formula  symmetry  system  method  remark  result  lab value
Pd2Si  Fm-3m  -  HSE06 hybrid DFT  -  density of states within about 0.2 eV of the Fermi energy 0.477 states/eV per atom; average Fermi velocity 7.222 10⁵ m/s  -
Y2Ni3TlGe4  P-4m2  -  r2SCAN meta-GGA  -  density of states within about 0.2 eV of the Fermi energy 0.330 states/eV per atom  -
Ti4N5  I4/m  +1.8% shear strain between [110] and [001]  optB88-vdW  -  density of states within about 0.2 eV of the Fermi energy 0.240 states/eV per atom  -
NbV4Co5  P4/mmm  on the lattice of NbV4Rh5  DFT-LDA  -  density of states within about 0.2 eV of the Fermi energy 1.419 states/eV per atom  -
CaVMnP2  I-4m2  -  HSE06 hybrid DFT  doubtful  density of states within about 0.2 eV of the Fermi energy 0.243 states/eV per atom; spin polarization near the Fermi level -94.23 %; maximum site-projected spin moment 3.679 μ_B  -
Pt3Ni4  R3  -  AM05  -  density of states within about 0.2 eV of the Fermi energy 1.582 states/eV per atom; spin polarization near the Fermi level -60.37 %; maximum site-projected spin moment 0.715 μ_B  -
VMn2GaO6  R3  +1.6% biaxial strain in the (0001) plane  DFT-LDA  -  density of states within about 0.2 eV of the Fermi energy 0.382 states/eV per atom; spin polarization near the Fermi level 95.45 %; maximum site-projected spin moment 4.047 μ_B  -
hcp Ni  -  -  DFT-LDA  -  density of states within about 0.2 eV of the Fermi energy 1.933 states/eV per atom; average Fermi velocity 2.012 10⁵ m/s; spin polarization near the Fermi level -82.18 %; maximum site-projected spin moment 0.615 μ_B  Ni (fcc, Fm-3m): ordered moment = 0.6 μB (for Ni, 0 K, neutron diffraction)
TaP  Fm-3m  -  GGA-PBEsol  -  density of states within about 0.2 eV of the Fermi energy 0.661 states/eV per atom; average Fermi velocity 7.363 10⁵ m/s; polycrystalline shear modulus in the Voigt-Reuss-Hill approximation 81.37 GPa; Young's modulus (Voigt–Reuss–Hill average) 214.9 GPa; structural energy difference relative to the I41md form 536.1 meV per atom; νH 0.321  -
TiIr2Ga  I4/mmm  -  HSE06 hybrid DFT  -  density of states within about 0.2 eV of the Fermi energy 0.193 states/eV per atom; average Fermi velocity 9.178 10⁵ m/s  -
CaPbSn4  Immm  -  r2SCAN meta-GGA  -  density of states within about 0.2 eV of the Fermi energy 0.457 states/eV per atom  -
Ru2CoPt4Cu  P4/mmm  -  rVV10  -  density of states within about 0.2 eV of the Fermi energy 1.139 states/eV per atom; spin polarization near the Fermi level -15.42 %; polycrystalline shear modulus in the Voigt-Reuss-Hill approximation 93.64 GPa; Young's modulus (Voigt–Reuss–Hill average) 245.6 GPa; elastic stiffness c11 298.9 GPa; elastic stiffness c12 185.4 GPa  -
FeCo3Pd3  Imm2  at 4 GPa  DFT-LDA  -  density of states within about 0.2 eV of the Fermi energy 0.851 states/eV per atom; spin polarization near the Fermi level -65.35 %; maximum site-projected spin moment 2.805 μ_B  -
NiZn3  I4/mmm  -  rMS-RPBEl  -  density of states within about 0.2 eV of the Fermi energy 0.291 states/eV per atom; average Fermi velocity 8.012 10⁵ m/s  -
HfCoGa2  Cmcm  -  r2SCAN meta-GGA  -  density of states within about 0.2 eV of the Fermi energy 0.417 states/eV per atom  -
Au7Pt  I4/mmm  -  DFT-LDA  -  density of states within about 0.2 eV of the Fermi energy 0.320 states/eV per atom  -
Sr2CoCuP2  P-6m2  -  r2SCAN meta-GGA  -  density of states within about 0.2 eV of the Fermi energy 0.645 states/eV per atom; polycrystalline shear modulus in the Voigt-Reuss-Hill approximation 45.35 GPa; Young's modulus (Voigt–Reuss–Hill average) 114.5 GPa; elastic stiffness c11 159.9 GPa; elastic stiffness c12 60.09 GPa; elastic stiffness c13 43.54 GPa  -
ordered ZnSe0.25Te0.75  Cmmm  -  SCAN+rVV10  -  density of states within about 0.2 eV of the Fermi energy 0.400 states/eV per atom  -
TaPt3  Pm-3m  +2% biaxial strain in the (110) plane, other dimensions held  TM  -  density of states within about 0.2 eV of the Fermi energy 1.310 states/eV per atom; average Fermi velocity 2.409 10⁵ m/s; E_strained − E_unstrained 23.06 meV per atom; average in-plane stress (tensile positive) 11.34 GPa  -
Ti4RuAu  P4/mmm  +1.2% uniaxial strain along [001]  MS-PBEl  -  density of states within about 0.2 eV of the Fermi energy 0.569 states/eV per atom  -
Ba2IrPtIn4  Amm2  -  optPBE-vdW  doubtful  density of states within about 0.2 eV of the Fermi energy 0.431 states/eV per atom  -
VSi4C5  R3m  -  LAK  -  density of states within about 0.2 eV of the Fermi energy 0.104 states/eV per atom; spin polarization near the Fermi level 86.09 %; maximum site-projected spin moment 0.961 μ_B  -
YTiH6  Fm-3m  -  DFT-LDA  -  density of states within about 0.2 eV of the Fermi energy 0.664 states/eV per atom; spin polarization near the Fermi level 78.72 %; maximum site-projected spin moment 0.433 μ_B  -
GeTe3  P4/mmm  -  DFT-LDA  doubtful  density of states within about 0.2 eV of the Fermi energy 0.407 states/eV per atom; average Fermi velocity 10.72 10⁵ m/s  -